Computed values

Calculations on a vanadium substitutional on carbon in 4H-silicon carbide in P6₃mc, hexagonal (4H structure, vanadium relaxes away from the quasi-cubic carbon site to resemble an interstitial next to a vacancy, net charge +3, 1 × 10^20 defects/cm^3, ignoring scattering by free carriers, mean over all directions) with r²SCAN + T-matrix and Boltzmann transport (remark: this method missed its lab check on dopants that give free carriers; the defect's scattering is probably a little low) yield a lattice thermal conductivity at 300 K (with only the defect's force-constant change) of 161 W/(m K).